Calculated properties

| compound | symmetry | case | functional | remark | surface energy per unit area [J/m²] |
|---|---|---|---|---|---|
| RbNaO | P4/nmm | (100) surface, 6.1 Å film | SCAN | doubtful: it includes the strain energy of another functional's geometry | 0.51 |
| TaNiAl2 | P4/mmm | (110) surface, 6.0 Å film | HSE03+SOC | doubtful: it includes the strain energy of another functional's geometry | 2.10 |
| TiIn2 | Cmmm | (010) surface, 13.1 Å film | MACE-MPA-0 (machine-learned potential) | - | 1.01 |
| M'-YbTaO4(010) | - | d_slab = 5.3 Å | PBEsol | - | 0.69 |
| orthorhombic CsUAuSe3(110) | Cmcm, No. 63 | d_slab = 4.0 Å | PBEsol | - | 0.57 |
| rhombohedral TiVC(11-20) | R3m, No. 160 | d_slab = 4.5 Å | PET-OMAD-S (machine-learned potential) | - | 3.23 |
| rhombohedral Ga3AlN4(11-20) | R3m, No. 160 | d_slab = 6.3 Å | optB88-vdW | doubtful: it includes the strain energy of another functional's geometry | 2.22 |
| orthorhombic VRh(100) | Cmmm, No. 65 | d_slab = 8.6 Å | HSE06 | doubtful: it includes the strain energy of another functional's geometry | 3.23 |